Calculations on cleavage of chlorine from surface-bound SiCl3OH, with SiCl2OH and Cl both staying adsorbed, on Mo5Si3(110) terminated by silicon with harmonic transition-state theory on RPBE//rev-vdW-DF2 (remark: the reactant is unbound in this method, so this means little) yield a 200 °C forward rate constant, log10(k/s⁻¹) of 2.8, a 300 °C forward rate constant, log10(k/s⁻¹) of 4.5 and a 400 °C forward rate constant, log10(k/s⁻¹) of 5.6.
Calculations on CH3CH(CH3)NH* dissociating to CH3CH(CH3)N* + H* on Al/Cu-terminated η2-CuAl(001) (b < c < a) with harmonic transition-state theory on RPBE//rev-vdW-DF2 yield a 200 °C forward rate constant, log10(k/s⁻¹) of -1.2, a 300 °C forward rate constant, log10(k/s⁻¹) of 1.3, a 400 °C forward rate constant, log10(k/s⁻¹) of 3.1 and a log10 of the reverse rate constant in s⁻¹ at 300 °C, per site at unit coverages of 7.8.
Calculations on the reaction cyclo[CH(O)CHCHCHCHCH]* → cyclo[CCHCH(O)CHCHCH]* + H* on W(110) with harmonic transition-state theory on RPBE//rev-vdW-DF2 yield a 200 °C forward rate constant, log10(k/s⁻¹) of 7.2, a 300 °C forward rate constant, log10(k/s⁻¹) of 8.3, a 400 °C forward rate constant, log10(k/s⁻¹) of 9.0 and a log10 of the reverse rate constant in s⁻¹ at 300 °C, per site at unit coverages of 3.1.
Calculations on the surface reaction CH3F_ads → CH3_ads + F_ads on RuAl(110), Al/Ru termination with harmonic transition-state theory on RPBE//rev-vdW-DF2 (remark: the saddle is mainly another motion than the bond's breaking; further bonds break past the saddle; the reactant is unbound in this method, so this means little) yield a 200 °C forward rate constant, log10(k/s⁻¹) of 6.4, a 300 °C forward rate constant, log10(k/s⁻¹) of 7.4 and a 400 °C forward rate constant, log10(k/s⁻¹) of 8.1.
With harmonic transition-state theory on r2SCAN+rVV10//rev-vdW-DF2, we obtain for CH3CCHCCH2* → CH2CCHC* + CH3* on Co/Si-terminated CoSi2(110) (remark: the same calculation in rev-vdW-DF2 missed its lab check on barriers) a 200 °C forward rate constant, log10(k/s⁻¹) of -5.3, a 300 °C forward rate constant, log10(k/s⁻¹) of -2.0, a 400 °C forward rate constant, log10(k/s⁻¹) of 0.3 and a log10 of the reverse rate constant in s⁻¹ at 300 °C, per site at unit coverages of 4.5.
With harmonic transition-state theory on rev-vdW-DF2, we obtain for the reaction SiH3CH3* → CH3* + SiH3* on Si-terminated MnP-type RhSi(011) (axes b < a < c) precovered with 8.8 CH3 per nm² (1.58 nm² cell) (remark: this method missed its lab check on clean surfaces' barriers; the layer rearranges into a lower form than its reference; the layer has a lower arrangement that the search missed; counts from the reactant's rearranged layer; the top may be too high, as its layer is in a higher form than the reactant's; the search may have missed a lower arrangement of the layer; only an estimate, as no saddle converged) a 200 °C forward rate constant, log10(k/s⁻¹) of -24.2, a 300 °C forward rate constant, log10(k/s⁻¹) of -18.1 and a 400 °C forward rate constant, log10(k/s⁻¹) of -13.7.
With harmonic transition-state theory on r2SCAN+rVV10//rev-vdW-DF2, we obtain for the reaction Ir(CH2CHCHCH2)(Cp)* + O* → Ir(CH2CHCHCH2)* + cyclo[CH(O)CHCHCHCH]* on Ir(111) precovered with 7.4 O per nm² (1.61 nm² of surface per periodic cell) (remark: the same calculation in rev-vdW-DF2 missed its lab check on clean surfaces' barriers; the barrier may be too high, as the path starts above the reactants' lowest state; the path may rise further; only an estimate, as no saddle converged; may be too fast, as any rise to the separated fragments isn't counted) a log₁₀(k1/s⁻¹), forward step, per site with θ = 1 for each adsorbed reactant, T = 200 °C of -14.0, a log₁₀(k1/s⁻¹), forward step, per site with θ = 1 for each adsorbed reactant, T = 300 °C of -9.4 and a log₁₀(k1/s⁻¹), forward step, per site with θ = 1 for each adsorbed reactant, T = 400 °C of -6.1.
With harmonic transition-state theory on RPBE//rev-vdW-DF2, we obtain for the reaction HfCp2Cl* → HfCp2* + Cl* on Si-terminated HfSi(210) (axes b < c < a) a 200 °C forward rate constant, log10(k/s⁻¹) of 8.2, a 300 °C forward rate constant, log10(k/s⁻¹) of 9.2, a 400 °C forward rate constant, log10(k/s⁻¹) of 9.9 and a log10 of the reverse rate constant in s⁻¹ at 300 °C, per site at unit coverages of 13.1.
Calculations on the reaction Ti(HN(CH3)2)(N(CH3)2)Cp(NH)* → Ti(N(CH3)2)Cp(NH)* + HN(CH3)2* on N/Ti-terminated TiN(100) with harmonic transition-state theory on optB88-vdW//rev-vdW-DF2 (remark: the same calculation in rev-vdW-DF2 missed its lab check on barriers) yield a 200 °C forward rate constant, log10(k/s⁻¹) of 10.6, a 300 °C forward rate constant, log10(k/s⁻¹) of 11.2, a 400 °C forward rate constant, log10(k/s⁻¹) of 11.5 and a log10 of the reverse rate constant in s⁻¹ at 300 °C, per site at unit coverages of -0.6.
Calculations on the surface reaction Hf(NH2)I3_ads → Hf(NH)I3_ads + H_ads on HfN(100), Hf/N termination with harmonic transition-state theory on optB88-vdW//rev-vdW-DF2 (remark: the same calculation in rev-vdW-DF2 missed its lab check on barriers) yield a 200 °C forward rate constant, log10(k/s⁻¹) of 0.6, a 300 °C forward rate constant, log10(k/s⁻¹) of 2.8, a 400 °C forward rate constant, log10(k/s⁻¹) of 4.4 and a log10 of the reverse rate constant in s⁻¹ at 300 °C, per site at unit coverages of -2.7.
Calculations on AlCl2* → AlCl* + Cl* on Al/Cu-terminated θ-CuAl2(101) with harmonic transition-state theory on rev-vdW-DF2 (remark: this method missed its lab check on barriers) yield a 200 °C forward rate constant, log10(k/s⁻¹) of 9.2, a 300 °C forward rate constant, log10(k/s⁻¹) of 9.7, a 400 °C forward rate constant, log10(k/s⁻¹) of 10.1 and a log10 of the reverse rate constant in s⁻¹ at 300 °C, per site at unit coverages of 9.0.
With harmonic transition-state theory on r2SCAN+rVV10//rev-vdW-DF2, we obtain for the reaction Mo((CH3)3CN)2(N(CH3)2)2* → Mo((CH3)3CN)2(CH3NCH2)(N(CH3)2)* + H* on Mo/Si-terminated tetragonal MoSi2(110) (remark: the same calculation in rev-vdW-DF2 missed its lab check on barriers) a 200 °C forward rate constant, log10(k/s⁻¹) of 9.5, a 300 °C forward rate constant, log10(k/s⁻¹) of 10.1, a 400 °C forward rate constant, log10(k/s⁻¹) of 10.6, a log10 of the reverse rate constant in s⁻¹ at 300 °C, per site at unit coverages of 9.1 and a log10 of the reactive sticking coefficient at 300 °C of 0.0.
Calculations on HCOOH* → COOH* + H* on Mo(110) precovered with 7.1 CO/nm² (1.12 nm² of surface per periodic cell) with harmonic transition-state theory on RPBE//rev-vdW-DF2 (remark: the barrier may be too high, as the path starts above the reactants' lowest state) yield a 200 °C forward rate constant, log10(k/s⁻¹) of 13.0, a 300 °C forward rate constant, log10(k/s⁻¹) of 13.1, a 400 °C forward rate constant, log10(k/s⁻¹) of 13.1 and a log10 of the reverse rate constant in s⁻¹ at 300 °C, per site at unit coverages of 5.8.
Calculations on the reaction Ti(CH3)Cl3* → TiCl3* + CH3* on Al-terminated γ-TiAl(110) precovered with 8.8 H per nm² (1.37 nm² cell) with harmonic transition-state theory on rev-vdW-DF2 (remark: this method missed its lab check on clean surfaces' barriers; may be too fast, as any rise to the separated fragments isn't counted) yield a 200 °C forward rate constant, log10(k/s⁻¹) of 5.1, a 300 °C forward rate constant, log10(k/s⁻¹) of 6.6, a 400 °C forward rate constant, log10(k/s⁻¹) of 7.7 and a common logarithm of the reaction probability per surface collision from the gas phase at 300 °C, layer blocking not included of 0.0.
Calculations on the dissociation of adsorbed SiH3N(CH3)2 into adsorbed SiH2N(CH3)2 and H on the Cl-covered, Si-terminated Mo3Si(110) surface (8.9 Cl nm⁻²) (1.35 nm² of surface per periodic cell) with harmonic transition-state theory on r2SCAN+rVV10//rev-vdW-DF2 (remark: the same calculation in rev-vdW-DF2 missed its lab check on clean surfaces' barriers; the layer rearranges into a higher form than its reference, and a lower one may exist; may be too fast, as any rise to the separated fragments isn't counted) yield a 200 °C forward rate constant, log10(k/s⁻¹) of -6.5, a 300 °C forward rate constant, log10(k/s⁻¹) of -3.4, a 400 °C forward rate constant, log10(k/s⁻¹) of -1.3 and a common logarithm of the reaction probability per surface collision from the gas phase at 300 °C, layer blocking not included of -15.5.
Calculations on the reaction Ni(Me-amd)2* → Ni(Me-amd)* + Me-amd* on Al-terminated NiAl(100) (Me-amd: N,N'-dimethylacetamidinate) with harmonic transition-state theory on optB88-vdW//rev-vdW-DF2 (remark: the same calculation in rev-vdW-DF2 missed its lab check on barriers) yield a 200 °C forward rate constant, log10(k/s⁻¹) of 11.0, a 300 °C forward rate constant, log10(k/s⁻¹) of 11.3, a 400 °C forward rate constant, log10(k/s⁻¹) of 11.5, a log10 of the reverse rate constant in s⁻¹ at 300 °C, per site at unit coverages of 2.1 and a log10 of the reactive sticking coefficient at 300 °C of 0.0.
With harmonic transition-state theory on rev-vdW-DF2, we obtain for the surface step TiBr4* + SiI3* → TiBr3* + SiBrI3* at the Si-terminated (021) surface of C49-phase TiSi2 (axes a < c < b) (remark: this method missed its lab check on barriers; an adsorbed state has a lower form, perhaps behind a barrier; the surface itself rearranges; an adsorbate has partly split; close to its periodic image, so may depend on the cell's size; only an estimate, as no saddle converged; further bonds break past the saddle) a log₁₀(k1/s⁻¹), forward step, per site with θ = 1 for each adsorbed reactant, T = 200 °C of 4.6, a log₁₀(k1/s⁻¹), forward step, per site with θ = 1 for each adsorbed reactant, T = 300 °C of 5.9 and a log₁₀(k1/s⁻¹), forward step, per site with θ = 1 for each adsorbed reactant, T = 400 °C of 6.8.
With harmonic transition-state theory on RPBE//rev-vdW-DF2, we obtain for *CH2CHCH → *C2H2 + *CH2 on the Al-terminated (10-11) facet of Ni2Al3 a 200 °C forward rate constant, log10(k/s⁻¹) of 0.1, a 300 °C forward rate constant, log10(k/s⁻¹) of 2.4, a 400 °C forward rate constant, log10(k/s⁻¹) of 4.0 and a log10 of the reverse rate constant in s⁻¹ at 300 °C, per site at unit coverages of -0.7.
With harmonic transition-state theory on r2SCAN+rVV10//rev-vdW-DF2, we obtain for the reaction CH3OH* → CH3O* + H* on Ru(10-15) precovered with 8.9 O per nm² (1.35 nm² cell) (remark: the same calculation in rev-vdW-DF2 missed its lab check on clean surfaces' barriers; the layer rearranges into a higher form than its reference, and a lower one may exist; the search may have missed a lower arrangement of the layer) a 200 °C forward rate constant, log10(k/s⁻¹) of -1.8, a 300 °C forward rate constant, log10(k/s⁻¹) of 0.8, a 400 °C forward rate constant, log10(k/s⁻¹) of 2.7 and a log10 of the reverse rate constant in s⁻¹ at 300 °C, per site at unit coverages of 2.4.
Calculations on CH3CH(CH3)OH* → CH3CH(CH3)O* + H* on Rh(111) precovered with 3.0 CH2CHCH2/nm² (1.01 nm² of surface per periodic cell) with harmonic transition-state theory on r2SCAN+rVV10//rev-vdW-DF2 (remark: the same calculation in rev-vdW-DF2 missed its lab check on clean surfaces' barriers; the slab's lower magnetic state isn't used; may be too fast, as any rise to the separated fragments isn't counted) yield a 200 °C forward rate constant, log10(k/s⁻¹) of 6.6, a 300 °C forward rate constant, log10(k/s⁻¹) of 7.5 and a 400 °C forward rate constant, log10(k/s⁻¹) of 8.1.
Calculations on the reaction Pt(CH3)2(CO)2* → Pt(CH3)2(CO)* + CO* on Si-terminated PtSi(011) (axes b < a < c) precovered with 2.5 H per nm² (1.58 nm² of surface per periodic cell) with harmonic transition-state theory on optB88-vdW//rev-vdW-DF2 (remark: the same calculation in rev-vdW-DF2 missed its lab check on clean surfaces' barriers; it may split as it lands; only an estimate, as no saddle converged; may be too fast, as any rise to the separated fragments isn't counted) yield a 200 °C forward rate constant, log10(k/s⁻¹) of 7.4, a 300 °C forward rate constant, log10(k/s⁻¹) of 8.3 and a 400 °C forward rate constant, log10(k/s⁻¹) of 9.0.
Calculations on the reaction Ni(iPr-amd)2* → Ni(iPr-amd)* + iPr-amd* on Ni/Si-terminated NiSi(111) (iPr-amd: N,N'-diisopropylacetamidinate) with harmonic transition-state theory on rev-vdW-DF2 (remark: this method missed its lab check on barriers; the surface itself rearranges; no saddle was found on the path) yield a 200 °C forward rate constant, log10(k/s⁻¹) of 5.4, a 300 °C forward rate constant, log10(k/s⁻¹) of 6.8, a 400 °C forward rate constant, log10(k/s⁻¹) of 7.9 and a log10 of the reverse rate constant in s⁻¹ at 300 °C, per site at unit coverages of -16.8.
With harmonic transition-state theory on optB88-vdW//rev-vdW-DF2, we obtain for the reaction Si3H8* → SiH3SiH2SiH2* + H* on Si-terminated tetragonal WSi2(112) precovered with 4.8 CH3 per nm² (1.24 nm² cell) (remark: the same calculation in rev-vdW-DF2 missed its lab check on clean surfaces' barriers) a 200 °C forward rate constant, log10(k/s⁻¹) of 2.2, a 300 °C forward rate constant, log10(k/s⁻¹) of 3.8, a 400 °C forward rate constant, log10(k/s⁻¹) of 5.0, a log10 of the reverse rate constant in s⁻¹ at 300 °C, per site at unit coverages of 6.6 and a common logarithm of the reaction probability per surface collision from the gas phase at 300 °C, layer blocking not included of -9.0.
With harmonic transition-state theory on RPBE//rev-vdW-DF2, we obtain for the reaction AlCl3* → AlCl2* + Cl* on Al/Sc-terminated Al3Sc(111) precovered with 4.3 N(CH3)2 per nm² (1.16 nm² cell) (remark: the layer rearranges into a higher form than its reference, and a lower one may exist; the saddle has no imaginary mode on a rigid slab; the surface itself rearranges; may be too fast, as any rise to the separated fragments isn't counted; the reactant is unbound in this method, so this means little) a 200 °C forward rate constant, log10(k/s⁻¹) of 4.9, a 300 °C forward rate constant, log10(k/s⁻¹) of 6.1 and a 400 °C forward rate constant, log10(k/s⁻¹) of 6.9.